With MACE-MPA-0 (machine-learned potential), we obtain for the (111) surface of Co (Fm-3m) (12.0 Å film) a surface energy of 2.3 J/m². As measured, Co (Fm-3m) has a mean surface energy of 2.282 J/m² (high temperature, near melting point).